Simulation summary

HSE06 on r²SCAN geometries gives a Zn atom (bonded to 4 O; 3.01 Å from the defect) at interstitial H (charge -1; as H on metal; nearest metals Zn at 1.7 Å, Zn at 1.9 Å, Zn at 2.1 Å, Ga at 2.7 Å and Zn at 2.7 Å) in amorphous InGaZnO4 of low density (5.53 g/cm³) (remark: such values missed their lab check; a learned potential made the glass; usually not the lowest form at this charge) a ⁶⁷Zn NMR quadrupolar coupling parameter C_Q of 30.3 MHz.